Computed values

Compound & Space group & Method & Elastic shear modulus [GPa] & Young's modulus of elasticity [GPa] \\
\hline
La3Au3Sb4 & I-43d & DFT-r2SCAN & 40 & 102 \\